First-principles data

Ni3La2Si2 (C2/m), (001) surface, 5.9 Å film
functional: DFT-PBEsol
work function: 3.75 eV